DFT results

According to r²SCAN+rVV10, a free-standing (011) film of 8 cation layers cut from polar orthorhombic (Pca21) ZrO2 (polar axis c, at -1.5% biaxial strain, bare) (remark: not checked against measurements; it may have no barrier to the lower form; only metastable) has a mean bond distance from O to its 2 nearest-neighbor cations at the surface the polarization points away from of 2.01 Å, a mean Bader charge on O atoms coordinated to 2 cations on the negatively poled surface of -1.25 e, a mean bond distance from O to its 3 nearest-neighbor cations at the surface the polarization points away from of 2.13 Å and a mean Bader charge on O atoms coordinated to 3 cations on the negatively poled surface of -1.31 e.
According to r²SCAN+rVV10, an unsupported (111) nanosheet comprising 10 cationic layers of orthorhombic Pca21-Hf0.5Zr0.5O2 (polar axis: c, ordering: alternate Hf and Zr planes, adsorbates: none) (remark: not checked against measurements) has a mean bond distance from O to its 2 nearest-neighbor cations at the surface the polarization points away from of 1.99 Å, a mean Bader charge on O atoms coordinated to 2 cations on the negatively poled surface of -1.25 e, a mean bond distance from O to its 3 nearest-neighbor cations at the surface the polarization points away from of 2.14 Å, a mean Bader charge on O atoms coordinated to 3 cations on the negatively poled surface of -1.34 e, a mean bond distance from O to its 4 nearest-neighbor cations at the surface the polarization points away from of 2.20 Å and a mean Bader charge on O atoms coordinated to 4 cations on the negatively poled surface of -1.33 e.